[r2SCAN+rVV10] pristine W(110), reaction Hf(NMe2)4 → C8H23HfN4* + H* (by C-H scission; Hf(NMe2)4 = tetrakis(dimethylamido)hafnium) at a full inhibitor layer of hexafluoroacetylacetone (enol) (bound by Hhfac → C5HO2F6* + ½ H2; 2.0 per nm²), less one molecule per cell,, 1.48 nm² cell (remark: not checked against measurements): transition-state energy (relative to the separated reactants) = -1.12 eV, activation barrier (from the adsorbed state) = 0.32 eV, shift of the transition-state energy by the inhibitor (inhibited less uninhibited surface, each at its best site) = 2.50 eV, reaction energy (from the separated reactants to the adsorbed products) = -2.87 eV
[rev-vdW-DF2//r2SCAN+rVV10] amorphous HfO2 with 6.7 OH per nm², reaction O-H* + HfCp(OMe)3 → O-Hf(OMe)3* + CpH (HfCp(OMe)3 = (cyclopentadienyl)trimethoxohafnium) at a full inhibitor layer of bis(dimethylamino)dimethylsilane (bound by SiMe2(NMe2)2 + H* → SiC4H12N* + C2H7N; 1.7 per nm²), 1.19 nm² cell (remark: not checked against measurements; one patch of a glass that a learned potential made): transition-state energy (relative to the separated reactants) = 0.59 eV, activation barrier (from the adsorbed state) = 1.28 eV, shift of the transition-state energy by the inhibitor (inhibited less uninhibited surface, each at its best site) = 1.86 eV, reaction energy (from the separated reactants to the adsorbed products) = -1.37 eV, reaction energy (from the separated reactants to the separated products) = -1.02 eV
[optB88-vdW//r2SCAN+rVV10] a-SiO2 slab with 4.1 surface OH per nm², reaction O-H* + Ru(dmpd)2 → O-Ru(dmpd)* + Hdmpd (Ru(dmpd)2 = bis(2,4-dimethylpentadienyl)ruthenium) at a full inhibitor layer of acetic acid (bound by AcOH + OH* → C2H3O2* + H2O; 3.4 per nm²), less one molecule per cell,, 1.45 nm² cell (remark: not checked against measurements; a lower path may exist; a spectator ligand has slipped on or left its metal; an unconfirmed saddle; one patch of a glass that a learned potential made; the slab has a lower form): transition-state energy (relative to the separated reactants) = 0.96 eV, activation barrier (from the adsorbed state) = 2.02 eV, shift of the transition-state energy by the inhibitor (inhibited less uninhibited surface, each at its best site) = 1.23 eV
[RPBE//r2SCAN+rVV10] pristine (100) surface of TiN, reaction Si2Cl6 → SiCl3* + SiCl3*, 1.16 nm² cell (remark: r2SCAN+rVV10 missed its lab check on barriers): transition-state energy (relative to the separated reactants) = 0.13 eV
[ωB97M-V//r2SCAN+rVV10] a-Al2O3 slab with 7.2 surface OH per nm², reaction O-H* + HfCl4 → O-HfCl3* + HCl at a full inhibitor layer of butylphosphonic acid (bound by BuPO3H2 + OH* → PC4H10O3* + H2O; 5.4 per nm²), less one molecule per cell,, 1.11 nm² cell (remark: not checked against measurements; from a constrained structure, not a true saddle; one patch of a glass that a learned potential made; the products lie above the transition state; the reference layer relaxed to a lower form; the slab has a lower form; the top may be a constrained point on the way into the layer): transition-state energy (relative to the separated reactants) = -0.34 eV, shift of the transition-state energy by the inhibitor (inhibited less uninhibited surface, each at its best site) = 1.57 eV
[PBE0-D3(BJ) on r2SCAN+rVV10 geometries] glassy Si2N2O, reaction Si-N + NH3 → Si-NH2 + H-N of one molecule with one Si-N bond, at one 1.75 Å bond picked as typical, with the attacked Si bonded to 4 N, and the leaving N to 3 Si at angles of 90° and 151° to the bond (remark: barely checked against measurements; a learned potential made the glass; other bonds change too; probably about 0.2 eV too low, to judge by coupled cluster on molecules; the highest of 2 saddles; leaves out any barrier to the bond's final parting): transition-state energy (relative to the free gas and the empty glass) = 2.91 eV
[optB88-vdW//r2SCAN+rVV10] bare Ru(0001), reaction HfCp2Cl2 → C10H9Cl2Hf* + H* (by C-H scission; HfCp2Cl2 = dichlorobis(cyclopentadienyl)hafnium) at a full inhibitor layer of (dimethylamino)trimethylsilane (bound by SiMe3(NMe2) → SiC5H14N* + ½ H2; 1.9 per nm²), 1.57 nm² cell (remark: not checked against measurements; an unconfirmed saddle; the inhibitors move aside, over an unknown barrier): transition-state energy (relative to the separated reactants) = -0.23 eV, activation barrier (from the adsorbed state) = 0.47 eV, shift of the transition-state energy by the inhibitor (inhibited less uninhibited surface, each at its best site) = 1.14 eV
[ωB97M-V//r2SCAN+rVV10] amorphous Si3N4 with 4.3 NH2 and 4.3 NH per nm², reaction [C4H10N]H* + HfCp(NMe2)3 → [C4H10N]Hf(C5H5)(NMe2)2* + HNMe2 (HfCp(NMe2)3 = (cyclopentadienyl)tris(dimethylamido)hafnium) at a full inhibitor layer of butylamine (bound by BuNH2 → C4H11N*; 1.7 per nm²), less one molecule per cell,, 1.16 nm² cell (remark: not checked against measurements; its edge-sharing tetrahedra may be unusually reactive; one patch of a glass that a learned potential made; the slab has a lower form): transition-state energy (relative to the separated reactants) = -0.55 eV, activation barrier (from the adsorbed state) = 0.76 eV, reaction energy (from the separated reactants to the adsorbed products) = -1.07 eV, reaction energy (from the separated reactants to the separated products) = -1.04 eV
[ωB97M-V//r2SCAN+rVV10] hydroxylated monoclinic ZrO2(-111), with 4.5 bridging OH per nm², reaction O-[C3H9Si]* + Ru(EtCp)2 → O-Ru(EtCp)* + [C3H9Si]EtCp (Ru(EtCp)2 = bis(ethylcyclopentadienyl)ruthenium) at a full inhibitor layer of (dimethylamino)trimethylsilane (bound by SiMe3(NMe2) + H* → SiC3H9* + C2H7N; 3.0 per nm²), less one molecule per cell,, 1.33 nm² cell (remark: not checked against measurements; from a constrained structure, not a true saddle): transition-state energy (relative to the separated reactants) = 4.68 eV, activation barrier (from the adsorbed state) = 5.96 eV
[r2SCAN+rVV10] bare Cu(111), reaction [C5H4N]* + MoO2Cl2 → Cl* + [C5H4N]MoO2Cl* at a full inhibitor layer of pyridine (bound by pyridine → C5H4N* + ½ H2; 4.7 per nm²), 1.48 nm² cell (remark: not checked against measurements; from a constrained structure, not a true saddle): transition-state energy (relative to the separated reactants) = 0.29 eV
[r2SCAN+rVV10] pristine Mo(110), reaction [O]* + MoCl5 → Cl* + [O]MoCl4 at a full inhibitor layer of CF3COOH (bound by CF3COOH → C2OF3* + O* + ½ H2; 3.9 per nm²), 1.54 nm² cell (remark: not checked against measurements): transition-state energy (relative to the separated reactants) = -0.03 eV, activation barrier (from the adsorbed state) = 0.69 eV, reaction energy (from the separated reactants to the adsorbed products) = -0.08 eV, reaction energy (from the separated reactants to the separated products) = 0.54 eV
[PBE0-D3(BJ) on r2SCAN+rVV10 geometries] hydrogenated amorphous SiCN with 39 atomic percent hydrogen (simulated as Si36N22C28H54), reaction Si-H + HF → Si-F + H2 of one molecule with one Si-H bond, lowest found in a search over such bonds (remark: barely checked against measurements; the glass is a bond-switching model; probably about 0.2 eV too low, to judge by coupled cluster on molecules): transition-state energy (relative to the free gas and the empty glass) = 0.75 eV